monoclinic hafnium dioxide (space group #14), C replacing O (C_O), O sublattice position coordinated by 3 Hf atoms, mean separation 2.08 Å, total spin magnetization 0 μB (charge state +4), 1 μB (charge state +3), metastable state of the +4 defect by r2SCAN meta-GGA (remark: it has rearranged away from the named sites; such values missed their lab check) => emission linewidth at 0 K for electron capture by the +4 charge state 0.54 eV